Calculated properties

At the r²SCAN level, tetragonal magnesium thioaluminate in I-4 shows a clamped-ion permittivity ε∞ computed with the r2SCAN functional of 4.17.